At the DFT-r2SCAN level, wurtzite ZnO with Mg on 75% of the cation sites (stress-free, one quasi-random Mg36Zn12O48 cell) (remark: not checked against measurements) shows a unit-cell dimension a of 3.268 Å and a c-axis lattice parameter of 5.105 Å.
According to DFT-r2SCAN, the vacancy-Si pair (VAl–SiAl) in corundum (Al2O3) (C3 geometry, q = -2) has an average Si–O bond length over 3 bonds to the defect Si of 1.772 Å and a total spin magnetic moment of 0 Bohr magnetons.